{"compound": "K3CeNp2O9", "space_group": "Cm", "method": "r2SCAN shifted to the HSE06 gap", "refractive index at 589 nm for light polarized at 27° to a": 2.09, "principal index of refraction at λ = 589 nm with vibration direction 27° from c": 2.14, "n_b(589 nm)": 2.14}
{"compound": "lutetium orthovanadate (LuVO4)", "space_group": "Cmcm", "method": "r2SCAN", "Pugh's ductility index (B/G)": 1.90, "longitudinal speed of sound [km/s]": 4.94, "transverse wave speed c_T [km/s]": 2.75, "mean sound speed [km/s]": 3.06, "Debye characteristic temperature [K]": 376, "theoretical minimum κ_L [W/m-K]": 0.99}
{"compound": "Fr2CeF6", "space_group": "P-3m1", "method": "r2SCAN+U", "average Bader volume of Fr [Å³]": 38.9, "average Bader volume of Ce [Å³]": 15.7, "average Bader volume of F [Å³]": 17.3}
{"compound": "Mg2RhAl4Ge2", "space_group": "I4/mmm", "method": "r2SCAN", "DOS at the Fermi level [per eV per atom]": 0.14}
{"compound": "Y3PdAg2", "space_group": "P4/mmm", "method": "r2SCAN", "average Bader charge of Y [e]": 1.61, "average Bader charge of Pd [e]": -1.79, "average Bader charge of Ag [e]": -1.52}
{"compound": "Ti5RhZn4", "space_group": "P4/mmm", "method": "r2SCAN", "number of 3d electrons per titanium atom in filled states": 3.1, "centre of gravity of the occupied Ti 3d states with respect to the Fermi energy [eV]": -1.73, "number of 4d electrons per rhodium atom in filled states": 8.3, "centre of gravity of the occupied Rh 4d states with respect to the Fermi energy [eV]": -3.54, "number of 3d electrons per zinc atom in filled states": 9.9, "centre of gravity of the occupied Zn 3d states with respect to the Fermi energy [eV]": -7.46}
{"compound": "MnN2Br2", "space_group": "C2/m", "method": "r2SCAN+rVV10", "formation energy per atom [eV per atom]": -0.74}
{"compound": "RuIr3", "space_group": "I4/mmm", "method": "r2SCAN", "remark": "metallic, and in good metals electrons carry most of the heat", "electronic thermal conductivity LσT at 300 K (Wiedemann–Franz) [W/m-K]": 130, "Pugh's ductility index (B/G)": 1.50, "longitudinal speed of sound [km/s]": 5.90, "transverse wave speed c_T [km/s]": 3.51, "mean sound speed [km/s]": 3.88, "Debye characteristic temperature [K]": 479, "theoretical minimum κ_L [W/m-K]": 1.2}
{"compound": "Ca6Sn2O", "space_group": "Fm-3m", "method": "r2SCAN", "average Bader charge of Ca [e]": 1.29, "average Bader charge of Sn [e]": -2.59, "average Bader charge of O [e]": -1.57}
{"compound": "RbZn4Sb3O12", "space_group": "R3", "method": "r2SCAN", "NN Sb–O separation [Å]": 1.94, "NN Zn–O separation [Å]": 1.94, "NN Rb–O separation [Å]": 2.78}
{"compound": "La5Pd2Pt5", "space_group": "C2/m", "method": "r2SCAN", "N(E_F) with SOC [per eV per atom]": 0.58}
{"compound": "CoRu3", "space_group": "Pmmn", "method": "r2SCAN", "bare plasma frequency ω_pl [eV]": 3.62, "root-mean-square Fermi velocity [×10⁵ m/s]": 2.65, "product of resistivity and mean free path [×10⁻¹⁶ Ω m²]": 11.1, "lowest plasma frequency ω_p [eV]": 3.03, "highest plasma frequency ω_p in any direction [eV]": 4.19, "product of resistivity and electron mean free path along the most favourable axis [×10⁻¹⁶ Ω m²]": 7.95}
{"compound": "Cs2KSb", "space_group": "P63/mmc", "method": "r2SCAN+rVV10 shifted to the HSE06 gap", "refractive index perpendicular to the c axis at 589 nm": 2.33, "n_c(589 nm)": 3.03}
{"compound": "SrPt2ZnGa", "space_group": "I-4m2", "method": "r2SCAN", "EFG V_zz (Sr) [×10²¹ V/m²]": 5.25, "Sr quadrupolar asymmetry parameter η_Q": 0.00, "magnitude of the Sr quadrupole coupling constant [MHz]": 38.7, "highest pure quadrupole resonance frequency of strontium [MHz]": 6.46, "EFG V_zz (Zn) [×10²¹ V/m²]": 1.48, "Zn quadrupolar asymmetry parameter η_Q": 0.00}
{"compound": "Sr3DyRhO6", "space_group": "R-3c", "method": "r2SCAN shifted to the HSE06 gap", "refractive index n (λ → ∞)": 2.03, "high-frequency relative permittivity": 4.14, "index of refraction at 589 nm": 2.08, "long-wavelength Δn": 0.114, "birefringence value (Δn) at λ = 589 nm": 0.126, "ν_d": 30}
{"compound": "SrBe2N2", "space_group": "I4/mcm", "method": "r2SCAN", "bulk elastic modulus [GPa]": 113}
{"compound": "lanthanum dicyanamide (LaC6N9)", "space_group": "Cmcm", "method": "r2SCAN with spin–orbit coupling", "magnitude of the valence-band spin splitting [meV]": 0.00, "k-linear spin-splitting coefficient of the valence band [eV Å]": 0.00, "conduction-band spin splitting [meV]": 0.00, "CB spin-splitting coefficient α [eV Å]": 0.00}
{"compound": "silver isocyanate (AgOCN)", "space_group": "P21/m", "method": "GW (G0W0@r2SCAN)", "calculated smallest direct band-gap energy E_g,dir [eV]": 5.38, "Z_VBM": 0.79, "quasiparticle residue at the bottom of the conduction band": 0.82, "calculated band gap in the presence of spin-orbit coupling [eV]": 5.19, "calculated smallest direct gap including spin–orbit coupling (SOC) [eV]": 5.37}
{"compound": "Ti4SbAs2P", "space_group": "P-3m1", "method": "r2SCAN", "magnitude of the As quadrupole coupling constant [MHz]": 9.42, "highest pure quadrupole resonance frequency of arsenic [MHz]": 4.71, "EFG V_zz (P) [×10²¹ V/m²]": 0.91, "P quadrupolar asymmetry parameter η_Q": 0.00}
{"compound": "Y6RhAs2", "space_group": "P-62m", "method": "r2SCAN+rVV10", "formation energy per atom [eV per atom]": -0.95}
{"compound": "LaNiIrSn2", "space_group": "P4/nmm", "method": "r2SCAN", "maximum ρλ over the transport axes [×10⁻¹⁶ Ω m²]": 30.5}
{"compound": "Ca2AuP", "space_group": "Amm2", "method": "r2SCAN", "NN Au–P separation [Å]": 2.79, "NN Ca–P separation [Å]": 3.00, "NN Ca–Au separation [Å]": 3.01}
{"compound": "Ti2Ir2Cu2GaAl", "space_group": "P-4m2", "method": "r2SCAN", "wavelength of the reflectance dip [nm]": 460, "R at the reflectance dip [%]": 43}
{"compound": "Pd5Pt4Zn", "space_group": "Pmmm", "method": "r2SCAN", "calculated band gap in the presence of spin-orbit coupling [eV]": 0.00}
{"compound": "Ba2RhPd3Bi4", "space_group": "P-4m2", "method": "r2SCAN+rVV10", "bare plasma frequency ω_pl [eV]": 4.06, "root-mean-square Fermi velocity [×10⁵ m/s]": 5.28, "product of resistivity and mean free path [×10⁻¹⁶ Ω m²]": 17.1, "lowest plasma frequency ω_p [eV]": 1.39, "highest plasma frequency ω_p in any direction [eV]": 4.87, "product of resistivity and electron mean free path along the most favourable axis [×10⁻¹⁶ Ω m²]": 12.1}
{"compound": "MgHfSb", "space_group": "P4/nmm", "method": "r2SCAN", "CIELAB lightness L*": 73, "a* coordinate in CIELAB color space": 0.00, "CIE b*": -3, "C*_ab": 3}
{"compound": "Sc4Pd5Pt", "space_group": "C2/m", "method": "r2SCAN", "NN Sc–Pd separation [Å]": 2.67, "NN Sc–Pt separation [Å]": 2.72, "NN Pd–Pt separation [Å]": 2.80}
{"compound": "Y4PtGe8", "space_group": "Pmm2", "method": "r2SCAN", "DOS at the Fermi level [per eV per atom]": 0.33}
{"compound": "KCuF4", "space_group": "P21/c", "method": "r2SCAN", "b-axis electron effective mass [mₑ]": 1.8, "electron effective mass m_e* at 4° from c [mₑ]": 7.6, "electron mass in a direction 4° away from the perpendicular to the b–c plane [mₑ]": 23}
{"compound": "Ta2Ni9Ge", "space_group": "P4/mmm", "method": "r2SCAN", "imaginary dielectric function ε_2 (interband only) at 3 eV": 22, "imaginary dielectric function ε_2 (interband only) at 5 eV": 8.5}
{"compound": "Ba3SnO5", "space_group": "I4/mcm", "method": "HSE06", "calculated smallest direct band-gap energy E_g,dir [eV]": 2.90, "calculated band gap in the presence of spin-orbit coupling [eV]": 2.88, "calculated smallest direct gap including spin–orbit coupling (SOC) [eV]": 2.88}
{"compound": "Na8VP4", "space_group": "Fd-3m", "method": "r2SCAN", "orbital-resolved DOS at E_F for V 3d (eV⁻¹ per V atom)": 1.28, "orbital-resolved DOS at E_F for P 3p (eV⁻¹ per P atom)": 0.13}